First-principles data

formula, space group, method, remark, formation energy [eV per atom], measured
SnCo4Y, Cmmm, PET-OMat-S (machine-learned potential), -, -0.2, -
Na3Cs2H5, C2/m, PBEsol+D3, doubtful: it includes the strain energy of another functional's geometry, -0.2, -
AuIr2ScB2, Cmmm, LDA, doubtful: it includes the strain energy of another functional's geometry, -0.4, -
GaIn3AsSb3, R3m, r²SCAN, -, -0.3, -
D03 LaMg3, -, optB88-vdW, -, -0.1, formation enthalpy = -53.6 kJ/mol
ZrZn2O4, Imma, r²SCAN, -, -2.4, -
MoZn3N4, I-42m, HSE, -, -0.2, -
ScGaInP3, P6_3mc, AM05, doubtful: it includes the strain energy of another functional's geometry, -0.4, -
Zn4Hg3CdTe8, P3m1, GGA-PBEsol, -, -0.3, -
SnGeSeTe, R3m, r²SCAN, -, -0.2, -
Y2GeBrCl, C2/m, r²SCAN+D3(BJ), -, -1.9, -
dehydroxylated pyrophyllite (Al2Si4O11), P-1, SevenNet-l3i5+D3(BJ) (machine-learned potential), -, -2.9, -
Ir2Mo5Nb, P-4m2, r²SCAN, -, -0.2, -
WSnSrO6, P312, LDA, doubtful: it includes the strain energy of another functional's geometry, -2.6, -
AuScO2, R-3m, GGA-PBEsol, -, -2.3, -
AgAuCl6, P312, LDA, -, -0.4, -
GaIn3Al4, P4/mmm, PET-OMat-S (machine-learned potential), doubtful: it relaxed to a cell whose proportions differ from the given one's by over 8%, 0.1, -
MgSiS3, R-3, MACE-MPA-0 (machine-learned potential), -, -0.8, -
Ga2CdSiAs4, I-42m, GGA-PBEsol, -, -0.2, -
TaWS2Se2, P3m1, rVV10, -, -0.8, -
CuTaHf2, P4/mmm, GGA-PBEsol, -, 0.0, -
Cu3CaB, P-6m2, vdW-DF-C09, -, 0.2, -
IrPdGe, P4/nmm, LDA, -, -0.2, -
MgCaSrAsP, Cmc2_1, PET-OMat-S+D3(BJ) (machine-learned potential), -, -1.1, -